DFT results

clean Mo(110) versus hydroxylated monoclinic ZrO2(-111) with bridging OH at 4.5 per nm², initial uptake of Mo(C6H6)2 with no inhibitor, precursor partial pressure 10 Pa
functional: transition-state theory on rev-vdW-DF2//r²SCAN+rVV10 (no better than guessing on published processes)
remark: this method missed its lab check on sticking probabilities; first steps on ideal surfaces, not a film's selectivity; this approach missed its lab check on selectivity; uptake on Mo(110) may be too high; uptake on ZrO2 is rough
log10 of the uptake selectivity for Mo(110) over ZrO2 (ratio of rates) at 150 °C: 23.2
log10 of the uptake selectivity for Mo(110) over ZrO2 (ratio of rates) at 250 °C: 19.6
log10 of the uptake selectivity for Mo(110) over ZrO2 (ratio of rates) at 350 °C: 17.1